Simulation summary

At the PBEsol level, ordered Ta0.5Nb0.5S [No. 162] shows a density of states within about 0.4 eV of the Fermi level of 0.581 states/eV per atom, a highest zone-centre vibration of the computed cell of 395.6 cm⁻¹ and an energy of mixing from NbS and TaS in the P63/mmc structure of -3.635 meV/atom.
At the PET-MAD-S 1.6 (machine-learned potential) level, RbKSb2F8 [No. 5] shows a formation energy of -2.72 eV per atom.
According to DD-r²SCANH, lithium hafnium chloride [No. 148] (uniaxially strained by -3% along [11-20]) has a calculated band gap of 7.27 eV.
According to GFN1-xTB (tight binding), ordered Si0.5Sn0.5 [No. 160] has a volume of 27.5 Å³ per atom.
At the r2SCAN level, ordered Mg0.5Hg0.5Te [No. 31] shows a formation energy of -0.62 eV per atom.
At the PBEsol+DMFT level, Ba2RuZnO6 [No. 225] (uniaxially strained by -1% along [111]) (remark: not the ground state) shows a calculated band gap of 0.00 eV.
At the MACE-MPA-0 (machine-learned potential) level, CuCNS [P63mc] shows a formation energy of 0.09 eV per atom.
At the PBEsol level, CsCuS [No. 63] (uniaxially strained by -1.2% along [010]) shows an energy relative to the unstrained cell of 0.380 meV/atom and a uniaxial stress, positive in tension of -0.314 GPa.
According to mBEEF, TaAu2Cu [P4/mmm] has a volume of 15.4 Å³ per atom.
At the PET-OMat-S (machine-learned potential) level, ordered Mg0.75Hg0.25Te [No. 215] (uniaxially strained by +1.5% along [001]) (remark: without LO-TO splitting) shows a highest zone-center phonon of 257 cm⁻¹.
At the LDA level, MgIn2GeN4 [No. 121] shows a volume of 13.1 Å³ per atom.
According to HSE06+D3, TeP2O6F2 [No. 147] ((0001)-plane biaxial strain: -0.5%) has a calculated smallest direct gap of 5.180 eV, an energy relative to the unstrained cell of 0.225 meV/atom and a mean in-plane stress, positive in tension of -0.231 GPa.
According to PBEsol, SnO2 [Fddd] has a calculated band gap of 1.49 eV. As measured, SnO2 (rutile, P42/mnm) has a band gap of 3.7 eV (0 K).
At the HSE06 level, FeB-type hafnium monosilicide ((100)-plane biaxial strain: +1.5%) shows a density of states within about 0.2 eV of the Fermi level of 0.175 states/eV per atom, an energy relative to the unstrained cell of 6.909 meV/atom and a mean in-plane stress, positive in tension of 4.246 GPa.
According to HSE06, La2Al3Si [No. 25] has a lowest optical phonon at the zone centre (negative if imaginary) of 106.1 cm⁻¹.
According to r²SCAN+SOC, ZrGeSb [P4/nmm] has a volume of 21.2 Å³ per atom.
At the PBEsol level, ZnHg5Se4Te2 [P3m1] shows a volume of 29.6 Å³ per atom.
According to r2SCAN, Cs2AuAs [No. 63] ((001)-plane biaxial strain: +0.75%) (remark: without LO-TO splitting) has a highest zone-center phonon of 199 cm⁻¹.
At the HSE06 level, Nb5Cr [No. 65] ((010)-plane biaxial strain: -3.6%) shows a volume of 16.6 Å³ per atom.
According to r2SCAN, Ba2Sr2InGa3Al4 [No. 107] has a lattice constant a of 6.385 Å, a lattice constant c of 16.15 Å, a density of 4.448 g/cm³, a mean distance to the nearest neighbour of 2.944 Å, a shortest distance from In to its first shell of neighbours of 2.874 Å and a longest distance from In to its first shell of neighbours of 2.874 Å.
At the r²SCAN+SOC level, Sc5AgS8 [No. 216] shows a calculated smallest direct gap of 1.693 eV.
According to HSE06, CoAgInSe3 [No. 8] (remark: not the ground state) has a density of 5.465 g/cm³, a mean distance to the nearest neighbour of 2.498 Å, a lattice constant a of 13.91 Å, a lattice constant b of 4.176 Å, a lattice constant c of 6.005 Å and a β of the conventional cell of 115.4 °.
According to r2SCAN, Eu3Mg2Cu2P4 [No. 164] has an elastic constant C13 of 37.42 GPa, an elastic constant C33 of 104.8 GPa, an elastic constant C44 of 52.54 GPa, a largest spin moment on one atom of 6.864 μB, a Poisson's ratio (Hill average) of 0.206 and a longitudinal speed of sound in a polycrystal of 4.945 km/s.
At the OFR2 level, Ta8Co3C [P422] shows a density of states within about 0.4 eV of the Fermi level of 0.832 states/eV per atom.